{"formula": "zinc-blende GeSi", "sg": "F-43m", "case": "Pt on Si's site, ordered model, neutral, 1e20 defects/cm³", "xc": "PBEsol (partly with r2SCAN force constants) + T-matrix and Boltzmann transport", "remark": "the same calculation in r2SCAN missed its lab check; rough, as its electronic state depends on the k-points; the real, disordered material conducts heat much less well; rough, as an atom is too loosely held to be harmonic; the force constants are rough", "mean phonon-defect scattering rate from the force-constant change alone (0.5 THz) [ns⁻¹]": 47, "mean phonon-defect scattering rate from the force-constant change alone (1 THz) [ns⁻¹]": 30, "mean phonon-defect scattering rate from the force-constant change alone (1.5 THz) [ns⁻¹]": 26, "mean phonon-defect scattering rate from the force-constant change alone (2 THz) [ns⁻¹]": 33, "mean phonon-defect scattering rate from the force-constant change alone (3 THz) [ns⁻¹]": 85, "mean phonon-defect scattering rate from the force-constant change alone (4 THz) [ns⁻¹]": 79}